Simulation summary

| compound | case | functional | remark | result |
|---|---|---|---|---|
| freestanding (001)-oriented HfO2 thin film 6 cation layers thick, cut from the ferroelectric orthorhombic Pca2_1 phase | polar axis c, with 4 H2O taken up on each face and 1 × (H⁺ taken off on the positive face and H⁺ added on the negative face) per 26 Å² cell | r2SCAN+rVV10 | not checked against measurements; some molecules are loosely bound and turn easily; sensitive to the arrangement of H; the k-mesh can miss a band edge | ionization energy (IE) of the surface toward which the polarization points 6.61 eV; IP (P⁻ surface) 6.65 eV; χ (P⁺ surface) 1.69 eV; electron affinity E_vac − EC on the side with negative bound polarization charge 1.73 eV; calculated E_gap (counting any surface states) 4.9 eV |
| free-standing (-111) slab of monoclinic (P21/c) HfO2 with 6 cation layers | bare, doped with 1 Mg for Hf and 1 O vacancy per 44 Å² cell, dopants in the outermost cation layer | r2SCAN+rVV10 | not checked against measurements; the k-mesh can miss a band edge | ionisation energy at the face closer to the dopants 6.55 eV; ionization energy at the surface far from the dopants 6.84 eV; electron affinity (EA) at the face closest to the dopants 2.36 eV; far-side electron affinity 2.65 eV; calculated E_gap (counting any surface states) 4.2 eV |